Calculations on the Al2AsSb (010) surface [Pmc21] with r2SCAN+rVV10 yield a surface energy of 0.74 J/m².

Calculations on a neutral O vacancy defect in As2O11Ti3 [C2/c] (O-rich) with HSE06 yield a formation energy of 1.87 eV.

Calculations on CdZn4Te5 (cadmium zinc telluride) [P3m1] with r2SCAN+rVV10 yield a bulk modulus of 49 GPa.

Calculations on Cu16Hg8PoSi7Te32 [P-42m] with r²SCAN yield a volume of 28.5 Å³ per atom.

With r²SCAN, we obtain for Hf3GaC (hafnium gallium carbide) [Cmcm] a net magnetic moment of 0.00 μB per atom.

With HSE06, we obtain for Na3InGa2O6 [C2/m] a calculated band gap of 4.45 eV.

Calculations on Ni4Cu7Ga intermetallic [P63] with HSE06 yield a calculated band gap of 0.00 eV.

Calculations on Mn2InTaO6 (manganese indium tantalum oxide) [R3] with r2SCANh yield a calculated least direct gap of 3.39 eV, a density of 7.08 g/cm³ and an energy above competing phases of 20 meV/atom.

With r²SCAN, we obtain for Co8Se3S13 [R3] a density of 5.32 g/cm³, an energy above competing phases of 18 meV/atom, a cohesive energy of 3.91 eV/atom and a states at Fermi level of 0.30 per eV per atom.

Calculations on CsScSeTe [P-3m1] with r2SCANh yield a calculated least direct gap of 1.76 eV, a calculated band gap with spin-orbit coupling of 0.93 eV, a density of 4.92 g/cm³ and an energy above competing phases of 34 meV/atom.

Calculations on CaGa4O7 (calcium gallium oxide) [C2/c] with r²SCAN yield a density of 4.41 g/cm³, an energy above competing phases of -2 meV/atom and a cohesive energy of 5.08 eV/atom.

Calculations on the (0001) surface of Co3GeSi2 [P6/mmm] (no spin) with r²SCAN yield a surface energy of 2.05 J/m².

With r2SCAN+rVV10, we obtain for N2Na2OSn3 [Cm] a volume of 19.1 Å³ per atom.

With r²SCAN, we obtain for the (102) surface of Ta4MnSi3 (tantalum manganese silicide) [I4/mcm] a surface energy of 2.60 J/m².

Calculations on Zr3Ni6Al2 intermetallic [R-3m] with r²SCAN yield a volume of 14.4 Å³ per atom.

Calculations on LiTb6Mg22 [R3m] with r²SCAN yield a shear modulus of 22 GPa and a Young's modulus of 56 GPa.

With PBEsol, with faces that a learned potential relaxed and DFT didn't, we obtain for CuMg2AlSe4 (copper magnesium aluminum selenide) [I-42m] a formation energy of a 5 nm particle, from slabs that a learned potential relaxed and DFT didn't of -0.768 eV per atom.

With r2SCAN+rVV10, we obtain for the (112) surface of Er2NiRhSb2 [P-4m2] (no spin) a work function of 3.82 eV.

Calculations on the (0001) surface of MoRu3 intermetallic [P-6m2] with RPBE yield an adsorption energy of H by RPBE of -0.44 eV, an adsorption energy of CO by RPBE of -1.64 eV and an adsorption energy of H less that of CO by RPBE of 1.20 eV.

With r²SCAN, we obtain for Cu2Ta2Re2O11Te2 [I4/mmm] a formation energy of -1.73 eV per atom.

With r2SCAN+rVV10, we obtain for CsNi20Sn4Te8 [Cmmm] a mean surface energy of the equilibrium shape of 0.38 J/m², a share of the equilibrium shape on its main form of face of 75 %, a flatness of the equilibrium shape of 5.91, an elongation of the equilibrium shape of 1, a sphericity of the equilibrium shape of 0.58 and a formation energy of a 5 nm particle of -0.139 eV per atom.

With r2SCAN+rVV10, we obtain for Se4Te2W3 [Cm] a bulk modulus of 45 GPa.

With r2SCAN's harmonic phonons, and in part a learned potential's expansion of a structure that it relaxed and DFT didn't, we obtain for CdLi2Se4Si [P-421m] a zero-point shift of the gap, with r2SCAN's phonons of -198 meV, a shift of the gap at 300 K from the static crystal's, with r2SCAN's phonons of -408 meV and a change of the gap with temperature near 300 K, with r2SCAN's phonons of -1.023 meV/K.

With r²SCAN, we obtain for Hf5Ge4 (hafnium germanide) [P41212] a density of 11.76 g/cm³, an energy above competing phases of -30 meV/atom, a cohesive energy of 6.02 eV/atom and a states at Fermi level of 0.54 per eV per atom.